Calculated properties

Crystal & Space group & System & Theory & Remark & Result \\
\hline
monoclinic FeCaO$_2$Cl (100) surface & C2/m & 4.7 Å film & r2SCAN meta-GGA & not the ground state & mean distance to the nearest neighbour 2.082 Å; distance between the film's outermost nuclei 3.831 Å; shortest distance between two atoms 1.770 Å \\
Mg2YCu2Ge2 & R-3m & (11-20) surface, 10.5 Å film & r2SCAN meta-GGA & - & mean distance to the nearest neighbour 2.574 Å; distance between the film's outermost nuclei 9.050 Å; shortest distance between two atoms 2.426 Å \\
tetragonal Ni$_4$Pd$_4$Rh (110) surface & I4/mmm & 5.6 Å film & DFT (PBEsol) & - & mean distance to the nearest neighbour 2.526 Å; distance between the film's outermost nuclei 3.670 Å; shortest distance between two atoms 2.461 Å \\
RuCoNi2 & R-3m & (11-20) surface, 7.6 Å film & DFT (PBEsol) & - & mean distance to the nearest neighbour 2.380 Å; distance between the film's outermost nuclei 6.228 Å; shortest distance between two atoms 2.306 Å \\
trigonal AgMgCl$_3$ (10-10) surface & P-31m & 11.4 Å film & r2SCAN meta-GGA & - & mean distance to the nearest neighbour 2.410 Å; distance between the film's outermost nuclei 10.48 Å; shortest distance between two atoms 2.316 Å \\
hexagonal Cr$_2$Nb (10-10) surface & P6$_3$/mmc & 4.2 Å film & r2SCAN meta-GGA & - & mean distance to the nearest neighbour 2.339 Å; distance between the film's outermost nuclei 2.413 Å; shortest distance between two atoms 2.202 Å \\
monoclinic Ag$_2$Te$_2$Se (001) surface & C2/m & 17.1 Å film & DFT (PBEsol) & - & mean distance to the nearest neighbour 2.748 Å; distance between the film's outermost nuclei 14.29 Å; shortest distance between two atoms 2.741 Å \\
tetragonal IrRuBaGe$_2$ (100) surface & I-4m2 & 8.5 Å film & r2SCAN meta-GGA & - & mean distance to the nearest neighbour 2.562 Å; distance between the film's outermost nuclei 6.849 Å; shortest distance between two atoms 2.320 Å \\
cubic CoRuTiGe (110) surface & F-43m & 4.2 Å film & DFT (PBEsol) & - & mean distance to the nearest neighbour 2.384 Å; distance between the film's outermost nuclei 2.225 Å; shortest distance between two atoms 2.335 Å \\
cubic AlZnCoRh (110) surface & F-43m & 4.1 Å film & r2SCAN meta-GGA & - & mean distance to the nearest neighbour 2.531 Å; distance between the film's outermost nuclei 2.618 Å; shortest distance between two atoms 2.516 Å \\
monoclinic LaAsP (001) surface & P2$_1$/c & 10.1 Å film & r2SCAN meta-GGA & - & mean distance to the nearest neighbour 2.555 Å; distance between the film's outermost nuclei 8.151 Å; shortest distance between two atoms 2.351 Å \\
orthorhombic Mo$_2$S$_3$Se & Pmc2$_1$ & sheet, 2 layers & HSE06+D3 & - & mean distance to the nearest neighbour 2.400 Å; height between the outermost atoms 9.632 Å; mean spacing of the layers 6.381 Å \\
tetragonal Al$_2$Ir$_3$Mo (110) surface & P4/mmm & 6.1 Å film & r2SCAN meta-GGA & - & mean distance to the nearest neighbour 2.554 Å; distance between the film's outermost nuclei 4.472 Å; shortest distance between two atoms 2.487 Å \\
monoclinic ZrHf$_4$S$_{10}$ & C2/m & sheet, 2 layers & HSE06+D3 & - & mean distance to the nearest neighbour 2.535 Å; height between the outermost atoms 8.920 Å; mean spacing of the layers 6.038 Å \\
orthorhombic Mo$_8$W$_3$Nb (010) surface & Cmmm & 9.4 Å film & r2SCAN meta-GGA & - & mean distance to the nearest neighbour 2.594 Å; distance between the film's outermost nuclei 7.804 Å; shortest distance between two atoms 2.437 Å \\
trigonal NiSe$_2$ (nickel diselenide) & P-3m1 & sheet, 2 layers & r²SCAN+D3(BJ) & - & mean distance to the nearest neighbour 2.372 Å; height between the outermost atoms 7.481 Å; mean spacing of the layers 4.996 Å \\
tetragonal GaNi$_2$La$_2$ (100) surface & P4/mbm & 10.8 Å film & r2SCAN meta-GGA & - & mean distance to the nearest neighbour 2.632 Å; distance between the film's outermost nuclei 10.19 Å; shortest distance between two atoms 2.421 Å \\
orthorhombic InTi$_2$ (010) surface & Cmcm & 14.4 Å film & r2SCAN meta-GGA & - & mean distance to the nearest neighbour 2.779 Å; distance between the film's outermost nuclei 11.95 Å; shortest distance between two atoms 2.682 Å \\
AlCuV & - & (001) film, about 8 Å thick, with Ag for the outermost Cu & DFT (PBEsol) & - & mean distance to the nearest neighbour 2.585 Å; height between the outermost atoms 7.463 Å; distance from a replaced site to the nearest atom of the rest of the film 2.664 Å \\
CaPd4In2 & P42/mnm & (100) surface, 3.9 Å film & r2SCAN meta-GGA & - & mean distance to the nearest neighbour 2.671 Å; distance between the film's outermost nuclei 4.122 Å; shortest distance between two atoms 2.547 Å \\
Bi2Si2O7 & C2/m & (110) surface, 16.7 Å film & HSE06 hybrid DFT & - & mean distance to the nearest neighbour 1.735 Å; distance between the film's outermost nuclei 15.12 Å; shortest distance between two atoms 1.587 Å \\
HgMgI$_2$ & - & (11-20) film, about 8 Å thick (on the ordered crystal's own axes), with Br for the outermost I & rVV10 & - & mean distance to the nearest neighbour 2.807 Å; height between the outermost atoms 7.116 Å; distance from a replaced site to the nearest atom of the rest of the film 2.543 Å \\
tetragonal GaZnNb (001) surface & P4/nmm & 13.6 Å film & r2SCAN meta-GGA & - & mean distance to the nearest neighbour 2.599 Å; distance between the film's outermost nuclei 11.80 Å; shortest distance between two atoms 2.572 Å \\
tetragonal RhIrW$_2$ (100) surface & I4/mmm & 5.8 Å film & r2SCAN meta-GGA & - & mean distance to the nearest neighbour 2.686 Å; distance between the film's outermost nuclei 3.759 Å; shortest distance between two atoms 2.677 Å \\
tetragonal Al$_4$Sc$_5$La (110) surface & P4/mmm & 9.5 Å film & r2SCAN meta-GGA & - & mean distance to the nearest neighbour 2.922 Å; distance between the film's outermost nuclei 7.687 Å; shortest distance between two atoms 2.816 Å \\
tetragonal SnGa$_6$ (101) surface & P4/nbm & 9.4 Å film & DFT (PBEsol) & - & mean distance to the nearest neighbour 2.686 Å; distance between the film's outermost nuclei 8.367 Å; shortest distance between two atoms 2.598 Å \\
In$_2$Hf & - & (001) film, about 13 Å thick, with Zn for the outermost In & DFT (PBEsol) & - & mean distance to the nearest neighbour 2.980 Å; height between the outermost atoms 11.11 Å; distance from a replaced site to the nearest atom of the rest of the film 3.062 Å \\
orthorhombic Mo$_3$WNb$_2$ (010) surface & Cmmm & 13.5 Å film & r2SCAN meta-GGA & - & mean distance to the nearest neighbour 2.708 Å; distance between the film's outermost nuclei 11.31 Å; shortest distance between two atoms 2.631 Å \\
monoclinic HfTaNb$_2$S$_8$ & C2/m, #12 & freestanding sheet, 1 layer & r²SCAN+D3(BJ) & - & mean distance to the nearest neighbour 2.470 Å; height between the outermost atoms 3.127 Å; lattice constant a 3.438 Å; lattice constant b 11.90 Å \\
monoclinic ZnCd$_2$Te$_3$ (100) surface & C2 & 20.2 Å film & HSE06 hybrid DFT & - & mean distance to the nearest neighbour 2.708 Å; distance between the film's outermost nuclei 18.65 Å; shortest distance between two atoms 2.607 Å \\
tetragonal Rh$_8$Ir (001) surface & I4/mmm & 7.6 Å film & r2SCAN meta-GGA & - & mean distance to the nearest neighbour 2.623 Å; distance between the film's outermost nuclei 5.589 Å; shortest distance between two atoms 2.613 Å \\
NbCo3 & R-3m & (0001) surface, 20.5 Å film & DFT (PBEsol) & - & mean distance to the nearest neighbour 2.460 Å; distance between the film's outermost nuclei 18.46 Å; shortest distance between two atoms 2.401 Å \\